Compound; Theory; Remark; dTS(ad–Co), shortest, lowest-barrier hop [Å]; Height above the topmost atom of the clean surface at the saddle point of the lowest-barrier hop [Å]; Bader charge in the transition state (TS) of the easiest hop [e]; Absolute Hirshfeld spin moment of the adatom at the saddle point of the easiest hop [μB]
single Ru adatom on Co(0001) with Ir in a quarter of its top layer; RPBE; the added element's arrangement is assumed; 2.29; 1.87; 0.05; 2.01